DFT results

r²SCAN with spin–orbit coupling predicts that p-type conduction in Cl3 Cs1 Li2 (Pbcn, orthorhombic) has a Seebeck coefficient at 900 K (doping 1e+18 per cm³) of 845 μV/K, a Seebeck coefficient at 900 K (doping 1e+19 per cm³) of 646 μV/K, a Seebeck coefficient at 900 K (doping 1e+20 per cm³) of 448 μV/K and a Seebeck coefficient at 900 K (doping 1e+21 per cm³) of 255 μV/K.
r²SCAN gives Hf3SiO8 (P-43m) (remark: signs depend on the cell's orientation) an ions' part of the Pockels coefficient (r41) of 1.21 pm/V.
PBEsol with spin–orbit coupling gives Ta1 Te3 (Cmcm, orthorhombic) a plasma energy (a) of 4.2 eV, a plasma energy (b) of 1.6 eV and a plasma energy (c) of 2.3 eV.
PBEsol gives Gd1 Ge2 Ni1 (Cmcm, orthorhombic) a plasma energy (carriers by spin, each) of 2.9 eV, a states at Fermi level (carriers by spin, each) of 0.23 per eV per atom, an electron phonon coupling lambda (carriers by spin, each) of 0.39 and a transport electron phonon coupling (carriers by spin, each) of 0.39.